Simulation summary

[r2SCAN0, of the electrons alone, at long wavelengths] Na3Lu(PO4)2 [C2/m, #12]: refractive index anisotropy (Δn) = 0.040, refraction index = 1.569
[r2SCANh, of the electrons alone, at long wavelengths] Al2SnO5 [Cmcm, #63]: refractive index anisotropy (Δn) = 0.087, refraction index = 1.772
[HSE06+D3, of the electrons alone, at long wavelengths] ZnGaPS [R3m, #160]: refractive index anisotropy (Δn) = 0.055, refraction index = 2.613
[r2SCANh, of the electrons alone, at long wavelengths] SrO2 [I4/mmm]: refractive index anisotropy (Δn) = 0.086, refraction index = 1.732
[HSE06, on the structure from r2SCAN+U, of the electrons alone, at long wavelengths] Li4CoMn3(PO4)4 [Pm]: refractive index anisotropy (Δn) = 0.014, refraction index = 1.681
[HSE06, on the structure from r2SCAN+U, of the electrons alone, at long wavelengths] double perovskite Ba2MnMoO6 [Fm-3m]: refractive index anisotropy (Δn) = 0.000, refraction index = 2.171
[HSE06, on the structure from r2SCAN+U, of the electrons alone, at long wavelengths] MgMo2O4 [Fd-3m]: refractive index anisotropy (Δn) = 0.000, refraction index = 2.217
[r2SCANh, of the electrons alone, at long wavelengths] CuAlSnSe4 [I-4, #82]: refractive index anisotropy (Δn) = 0.063, refraction index = 2.700
[HSE06, on the structure from r2SCAN+U, of the electrons alone, at long wavelengths] Zn2MnTa2O8 [C2/c, #15]: refractive index anisotropy (Δn) = 0.063, refraction index = 2.047
[r2SCANh, of the electrons alone, at long wavelengths] BZT (barium zinc tantalum oxide): refractive index anisotropy (Δn) = 0.016, refraction index = 2.067
[r2SCAN0, of the electrons alone, at long wavelengths] potassium hexafluoroyttrate [P2_1/c, #14]: refractive index anisotropy (Δn) = 0.007, refraction index = 1.367
[r2SCANh, of the electrons alone, at long wavelengths] bismuth tetratitanate [C2/c, #15]: refractive index anisotropy (Δn) = 0.119, refraction index = 2.369
[HSE06, of the electrons alone, at long wavelengths] β-lithium beryllium silicate: refractive index anisotropy (Δn) = 0.015, refraction index = 1.620 [lab value: refractive index 1.622 (liberite, at 589 nm, least principal value)]
[HSE06, on the structure from r2SCAN+U+rVV10, of the electrons alone, at long wavelengths] YMoO3 [Pnma, #62]: refractive index anisotropy (Δn) = 0.126, refraction index = 2.306
[r2SCANh, of the electrons alone, at long wavelengths] La3Ga3Al2SnO14 [P321, #150]: refractive index anisotropy (Δn) = 0.001, refraction index = 1.875
[HSEsol, of the electrons alone, at long wavelengths] chalcopyrite silver indium disulfide [I-42d, #122]: refractive index anisotropy (Δn) = 0.010, refraction index = 2.460 [lab value: refractive index 2.5 (chalcopyrite)]
[r2SCAN+U, of the electrons alone, at long wavelengths] GaV3O9 [C2/c, #15]: refractive index anisotropy (Δn) = 0.042, refraction index = 1.951
[HSE06, on the structure from r2SCAN+U, of the electrons alone, at long wavelengths] Fe11O12 [P-1, #2]: refractive index anisotropy (Δn) = 0.244, refraction index = 2.389
[HSE06, of the electrons alone, at long wavelengths] NaTa3O8 [P2_1/c, #14]: refractive index anisotropy (Δn) = 0.060, refraction index = 2.055
[HSE06, on the structure from r2SCAN+U, of the electrons alone, at long wavelengths] Mg2VO3 [Immm, #71]: refractive index anisotropy (Δn) = 0.100, refraction index = 1.921
[r2SCAN, of the electrons alone, at long wavelengths] inverse spinel magnesium indate [Imma, #74]: refractive index anisotropy (Δn) = 0.033, refraction index = 1.993
[B3LYP, of the electrons alone, at long wavelengths] MgZnO2 [P3m1, #156]: refractive index anisotropy (Δn) = 0.003, refraction index = 1.785
[HSE06, of the electrons alone, at long wavelengths] MgGeO3 [Pbca]: refractive index anisotropy (Δn) = 0.016, refraction index = 1.725 [lab value: MgGeO3 (phase not stated): refractive index 1.755 (at 589 nm, middle principal value)]
[r2SCAN, of the electrons alone, at long wavelengths] Cu2MgSiSe2S2 [C2]: refractive index anisotropy (Δn) = 0.113, refraction index = 2.568